Formula; Symmetry; System; Theory; Remark; Result
a single Ir adatom on Cu(100) under 1.5% of biaxial tension; -; -; r²SCAN+rVV10; this method missed its lab check on metal adatoms; energy of adsorption from the free atom (negative for stable adsorption) -5.089 eV
adsorbate-free Ru (0001) facet; -; Al atom (bonded to 3 C, and to 3 Ru of the surface) of intact adsorbed AlEt3, at a coverage of 0.99/nm²; r²SCAN ΔSCF on r²SCAN+rVV10 geometries; "its lab check passed, but had no case like this; partly dissociated, with a bond stretched by over 18%; its calibration, in a metal, may not carry over"; Fermi-referenced Al 2p3/2 XPS binding energy calibrated to a single measured peak 72.70 eV
non-crystalline InGaZnO₄; -; "In atom (bonded to 6 O; 2.68 Å from the defect) at interstitial H (charge +1; as a hydroxyl; nearest metals Zn at 2.3 Å, Zn at 2.4 Å, Zn at 2.5 Å, In at 2.5 Å and In at 2.7 Å)"; r2SCAN; "not checked against measurements; a learned potential made the glass; without the cell's charged background, about 0.2 eV higher per unit of positive charge; with the core hole its sign may differ"; "initial-state In 1s core-level shift (CLS) from the mean In binding energy in the defect-free film -0.02 eV; defect-induced initial-state shift in the In 1s binding energy of the same atom 0.00 eV"
Al; Fm-3m, #225; H-N pair (interstitial H and interstitial N), 108-site supercell, H–N distance 3.36 Å, no shared host neighbors, H coordinated by 4 Al and N by 4 Al; r2SCAN; -; "change in relaxation volume upon pair formation 0.2 Å³; largest displacement among the host lattice atoms 0.17 Å; Bader charge on H -1.15 e; closest H-Al contact 1.87 Å; Bader charge on N -2.46 e; closest N-Al contact 1.86 Å"
the intermediate in the aqueous oxidation of the Si-H bond of SiHF2-H by peracetic acid; -; "3 further explicit waters, etchant at 1 mol/L, multistep oxidation; at this point: adduct"; ωB97M-V/SMD//B3LYP-D4; -; "Wiberg bond index of the Si–H bond to the leaving group 0.84; IAO atomic charge at the Si centre 1.46 e; intrinsic atomic orbital (IAO) charge of the departing hydrogen -0.23 e; Wiberg bond order of the new Si–O bond 0.44"
β-Si₃N₄(0001) surface with 6.0 NH₂/nm² and 6.0 NH/nm²; -; "reaction N-SiH2Cl* + NH3 → N-SiH2(NH2)* + HCl (co-reactant's ligand exchange; following N-H* + SiH2Cl2 → N-SiH2Cl* + HCl; the grafted Si is bonded to one NH of the surface), surface supercell of 1.50 nm²"; transition-state theory on HSE06-D3(BJ)//r²SCAN+rVV10; "r2SCAN+rVV10 missed its lab check on barriers; the products lie above the transition state"; "decadic logarithm of the rate per available site in 1/s, from the gas phase over the barrier, at 1 Torr and 100 °C -1.7; decadic logarithm of the rate per available site in 1/s, from the gas phase over the barrier, at 1 Torr and 200 °C -0.9; decadic logarithm of the rate per available site in 1/s, from the gas phase over the barrier, at 1 Torr and 300 °C -0.3; decadic logarithm of the rate per available site in 1/s, from the gas phase over the barrier, at 1 Torr and 400 °C 0.1; base-10 logarithm of the rate constant (s⁻¹) at 100 °C, with the adsorbed state as the initial state 4.6; base-10 logarithm of the rate constant (s⁻¹) at 200 °C, with the adsorbed state as the initial state 6.1"
monoclinic HfO₂; -; iron substituting for hafnium (FeHf), charge -1, spin 5/2, about C1 symmetry, nucleus: O with 3 Hf at 2.13 to 2.24 Å and 1 Fe at 2.17 Å, 2.17 Å from the atom with the most spin; HSE06; -; "¹⁷O HFC principal value Aii (lowest in magnitude) -5.96 MHz; oxygen-17 hyperfine interaction tensor eigenvalue with the middle absolute value -6.57 MHz; ¹⁷O A-tensor eigenvalue of largest magnitude -12.8 MHz; core contribution to the ¹⁷O Fermi contact term 1.78 MHz"
OH-terminated SiO₂(101) (α-cristobalite, single silanols, 4.9 OH nm⁻²); -; etch step (*O)3Si(CH3) + HCl(g) → (*O)3SiCl + CH4(g) (HCl replacing CH3), in-plane cell area of 1.63 nm²; HSE06-D3(BJ)//r²SCAN+rVV10; -; slab LUMO energy vs. vacuum after reaction, with any gas-phase product removed -1.44 eV